First-principles data

AlPt3Sr2Si4 (No. 115) by r²SCAN → volume per atom 18.5 Å^3/atom
Rh4Fe3Ge (No. 123) by r²SCAN → L* 83, CIELAB a* 0.00, b* coordinate in CIELAB colour space -1, chroma (C*_ab) 1
ReBrCl3 (C2/m) by r2SCAN+rVV10 → absolute value of eQV_zz/h at the bromine nucleus 345 MHz, maximum bromine nuclear quadrupole resonance (NQR) frequency 175 MHz
Cu11Sr (No. 141) by r²SCAN → bandwidth of hyperbolic dispersion 0.00 eV, ⟨ε_2^inter⟩ (800–2500 nm) 45
Cu3Bi2Ca2Sr2O10 (No. 139) by r2SCAN+U → largest magnetic moment from the spin density integrated over an atomic sphere 0.52 Bohr magnetons
Sn3Ni2Ca3 (No. 63) by r²SCAN → reflectance at a wavelength of 450 nm 45 %, reflectance at a wavelength of 550 nm 50 %, reflectance at a wavelength of 633 nm 50 %, reflectance at a wavelength of 650 nm 50 %
SnCrLaSrO6 (No. 7) by r2SCAN+U → absolute value of eQV_zz/h at the lanthanum nucleus 54.4 MHz, maximum lanthanum nuclear quadrupole resonance (NQR) frequency 11.5 MHz, electric field gradient (EFG) V_zz at chromium nuclei -0.144 ×10²¹ V/m², η_Q(Cr) 0.97, absolute value of eQV_zz/h at the chromium nucleus 0.523 MHz, maximum chromium nuclear quadrupole resonance (NQR) frequency 0.300 MHz
TcSrO3 (No. 74) by HSE → calculated minimum direct band gap 2.67 eV
AlPtSr2 (No. 38) by r²SCAN → electric field gradient (EFG) V_zz at aluminum nuclei 2.58 ×10²¹ V/m², η_Q(Al) 0.65, absolute value of eQV_zz/h at the aluminum nucleus 9.13 MHz, maximum aluminum nuclear quadrupole resonance (NQR) frequency 2.56 MHz
Au2PtPd3 (No. 123) by r²SCAN → ⟨ε_2^inter⟩ (800–2500 nm) 46
KAgZrTe3 (P21/m) by HSE → calculated band gap 0.58 eV
PaS2O8Br (No. 164) by r²SCAN → formation energy relative to the convex hull 0.0 meV/atom, E_coh 4.93 eV atom⁻¹, D_calc 4.53 g/cc, E_form (SOC) -1.908 eV atom⁻¹
RbHSO4 (rubidium bisulfate) (No. 14) by r²SCAN → single-crystal elastic constant C46 -0.7 GPa
Tl2Co(H2P2O7)2·2H2O (P-1) by r2SCAN+U shifted to the HSE06 gap → optical absorption edge at 1 μm⁻¹ (direct transitions only) 6.02 eV, calculated onset–gap separation (E_onset − E_gap) 0.96 eV, optical absorption edge at 10 μm⁻¹ (direct transitions only) 6.74 eV, α at 589 nm (direct transitions only) 0.00 per μm, photovoltaic efficiency limit of a 0.5 μm film from direct optical transitions 0.0 %
Al3Ti3Hf (No. 176) by r²SCAN → bulk modulus B 120 GPa
In3Au2Ca (No. 26) by r²SCAN → bulk modulus B 68 GPa
Li2NdPmSe4 (P2/m) by r²SCAN → energy separation between the two highest valence bands 0.15 eV
Rb3Na2TlBi2 (P3m1) by r2SCAN+rVV10 → formation energy relative to the convex hull 45 meV/atom, E_coh 1.93 eV atom⁻¹, D_calc 4.82 g/cc, E_form (SOC) -0.399 eV atom⁻¹
LiSr2CeSe4 (P2/m) by r2SCAN+rVV10 shifted to the HSE06 gap → calculated onset–gap separation (E_onset − E_gap) 1.74 eV, optical absorption edge at 10 μm⁻¹ (direct transitions only) 4.37 eV, α at 589 nm (direct transitions only) 0.00 per μm, photovoltaic efficiency limit of a 0.5 μm film from direct optical transitions 4.2 %
ZrInMnSe3 (No. 63) by r²SCAN → net spin moment 0.00 Bohr magnetons per atom
MgCaBa3 (No. 221) by r²SCAN → plasma energy 1.61 eV, rms Fermi velocity ⟨v_F²⟩^(1/2) 2.40 ×10⁵ m/s, figure of merit ρ_0λ 49.7 ×10⁻¹⁶ Ω m², current spin polarisation P 36 %
VRu2Rh (P4/mmm) by r²SCAN → calculated band gap 0.00 eV
Ga4Ba5 (No. 12) by r²SCAN → volume per atom 35.2 Å^3/atom
In5Zn2Sr (No. 71) by r²SCAN → absolute value of eQV_zz/h at the zinc nucleus 5.10 MHz, maximum zinc nuclear quadrupole resonance (NQR) frequency 1.42 MHz